rev-vdW-DF2 gives N2O* dissociation to N2* + O* on Cl/Ru(0001) with 5.9 Cl atoms/nm² (slab area 1.02 × 10⁻¹⁴ cm² per cell) (remark: this method missed its lab check on clean surfaces' barriers; the saddle is mainly another motion than the bond's breaking) an energy barrier for the surface reaction from the adsorbed initial state of 0.76 eV, a reverse activation barrier from the separately adsorbed products of 3.67 eV, an apparent activation barrier, referenced to the gas-phase reactant of 0.05 eV and a transition-state destabilisation relative to the clean surface, both energies referenced to the gas (positive = less stable) of 1.26 eV.
r²SCAN+rVV10 predicts that the band of the symmetric Mo-N stretch of NH2 bonded to two Mo (2 modes per cell) at the reacting site after the step N2H4 → NH2* + NH2* (N2H4 dissociates at its N-N bond) on bare Mo(110) (1.1 nm² cell) (remark: such values missed their lab check in r2SCAN+rVV10; the product may have lower forms) has a ν̃_harm of the band's lowest-wavenumber component of 499 cm⁻¹ and a harmonic frequency ω of the band's highest-frequency mode of 513 cm⁻¹.
r2SCAN gives an added P atom in a-Ta75Si25 (largest interstitial voids as initial sites, relaxed, arithmetic mean over sites) (remark: not checked against measurements; a learned potential made the glass) a heat of solution relative to bulk P of -1.17 eV.
RPBE//r²SCAN+rVV10 gives the reaction O-WCl5* + H → O-WCl4* + HCl (ligand's removal by a hydrogen atom; following O-H* + WCl6 → O-WCl5* + HCl; the grafted W is bonded to one O of the surface) on α-cristobalite SiO2(101) with a single-silanol surface concentration of 4.9 × 10¹⁴ cm⁻² (simulation box cross-sectional area: 1.63 nm2) (remark: not checked against measurements) a final-state energy with the by-product desorbed, referenced to the isolated reactants of -2.31 eV.